[r2SCAN+rVV10] Al1 B3 O9 Tl2 (C2/c, no. 15): conduction-band effective mass = 0.56 m₀